baddeleyite-type hafnia, point defect Ni_Hf, spin magnetic moments of 2 and 1 μB in charge states 0 and -1, respectively
functional: DD-r2SCAN
remark: the spin is unsure; a lower electronic state was found; the carrier changes its orbital on the way; the host also self-traps holes; from an extrapolated curve; such barriers missed their lab check, and real ones can be far lower
classical capture barrier from the configuration-coordinate curves (hole capture at charge -1): 0.01 eV